DFT results

MS-PBEl run on Hf5 N2 Zr2 (space group C2/m) (remark: doubtful: it includes the strain energy of another functional's geometry) finished: formation energy from the elements = -0.75 eV/atom
PET-MAD-S 1.6 (machine-learned potential) run on Ca1 Cu2 Mg5 (space group Immm) finished: formation energy from the elements = -0.06 eV/atom
DFT (PBEsol) run on SrRhBi (space group P21/m) finished: formation energy from the elements = -0.49 eV/atom
r2SCAN+D4 run on BaSr4O5 (space group C2/m) finished: formation energy from the elements = -2.96 eV/atom
DFT (PBEsol) run on Ag2 Au2 Bi1 Sn1 (space group I4mm) finished: formation energy from the elements = -0.07 eV/atom
r2SCAN+D3(BJ) run on F1 In1 S4 Sb2 (space group C2/m) finished: formation energy from the elements = -0.83 eV/atom
HSE06 hybrid DFT run on Mo1 N3 Ta2 (space group P-62m) (remark: doubtful: it includes the strain energy of another functional's geometry) finished: formation energy from the elements = -0.95 eV/atom
r2SCAN meta-GGA run on Sr2AlGeP (space group P21/m) finished: formation energy from the elements = -0.87 eV/atom
r2SCAN+D3(BJ)-ATM+SOC run on Y2Ag2Ga3 (space group C2/m) finished: formation energy from the elements = -0.50 eV/atom
MACE-MPA-0+D3(BJ) (machine-learned potential) run on Al4 Ga1 N2 P3 (space group I-4m2) finished: formation energy from the elements = -0.74 eV/atom
DFT-LDA run on Ge1 S6 Se1 Sn3 Te1 (space group Cm) (remark: doubtful: it includes the strain energy of another functional's geometry) finished: formation energy from the elements = -0.45 eV/atom
rVV10 run on Hf1 S6 V1 Zr1 (space group Cm), two-dimensional structure, 1-layer finished: formation energy from the elements = -1.31 eV/atom
PET-OMat-S (machine-learned potential) run on Mo12 Pb1 Sn3 (space group Fm-3) finished: formation energy from the elements = 0.17 eV/atom
PET-OMAD-S (machine-learned potential) run on Pd8Ga2Ge (space group Immm) finished: formation energy from the elements = -0.50 eV/atom
r2SCAN+SOC run on BaCuBi (space group I41md) (remark: doubtful: it includes the strain energy of another functional's geometry) finished: formation energy from the elements = -0.61 eV/atom
DFT (PBEsol) run on Nb1 Ni4 Ta3 (space group I4mm) finished: formation energy from the elements = -0.23 eV/atom